According to DFT (r2SCAN), LiSmW₂O₈ (lithium samarium tungstate) (P1̄, #2) has a density of 7.11 g/cm³ and an energy above competing phases of -6 meV/atom.

At the DFT (r2SCAN) level, the (001) surface of CaCo2Ge2 (I4/mmm) shows a work function of 1.9 eV.

According to DFT (r2SCAN), Pm2Ni (C2/m) has a shear modulus of 20 GPa and a Young's modulus of 52 GPa.

According to DFT (r2SCAN), SrPd₂Al₉ (I4₁/amd, #141) has a net magnetic moment of 0.0 μB/atom.

According to DFT (r2SCAN), the (001) surface of Pr4Ni3Zn (Pmm2) (remark: on the first side of (001), N next to Pr, H to Ni and Pr) has a barrier to splitting adsorbed NH3 in r2SCAN of 0.63 eV, an energy of NH3's fragments side by side in r2SCAN of -1.78 eV and a transition-state energy for splitting NH3 in r2SCAN of -0.041 eV.

According to DFT (r2SCAN), interstitial C (Cᵢ) in Hf₃GeN (Cmcm, #63) has a binding energy of one added C atom of -0.98 eV, a volume that one added C atom takes up of 8.1 Å³ and a change of the cell's net moment with one C atom added of 0.00 μB.

According to RPA on RPBE's orbitals, for r2SCAN's lowest face, ScGe (scandium monogermanide) (Cmcm, #63) has a surface energy by the RPA of 1.23 J/m².

According to r2SCAN+U, Mg₂MnWO₆ (R3, #146) has a shear modulus of 69 GPa and a Young's modulus of 178 GPa.

According to DFT (r2SCAN), PrEu₂ (I4/mmm, #139) (remark: 4f moments left out) has a largest atomic moment of 7.29 μB, a magnetisation of 0.00 T, a size of the spin polarisation at Fermi level of 0.00 % and a lead of parallel spins over the best other order of -84 meV per magnetic atom.

According to DFT (r2SCAN), Ta8Ir (R-3) has a formation energy of -0.2 eV/atom.

According to DFT-PBEsol, Sr₃PtP₄ (Immm, #71) has a net magnetic moment of 0.0 μB/atom.

At the DFT (r2SCAN) level, TaTe4 (P4/mcc) shows a formation energy of -0.3 eV/atom.

At the DFT (r2SCAN) level, interstitial N (Nᵢ) in Zr₈CO₃ (C2/m, #12) shows a binding energy of one added N atom of 3.68 eV, a volume that one added N atom takes up of -0.9 Å³ and a change of the cell's net moment with one N atom added of 0.00 μB.

At the r2SCAN+rVV10 level, Rb₂CaBr₄ (I4/mmm, #139) shows a density of 3.31 g/cm³, an energy above competing phases of 38 meV/atom and a cohesive energy of 3.52 eV/atom.

At the hybrid DFT (HSE06) level, IrSn₃S (P4/nmm, #129) shows a calculated band gap of 0.0 eV.

At the the study of a defect (r2SCAN, against HSE06's band edges) level, Pt incorporated on the Fe sublattice (Pt_Fe) in marcasite iron ditelluride shows a defect's formation energy in mid-gap, under the growth that favours it of 0.99 eV.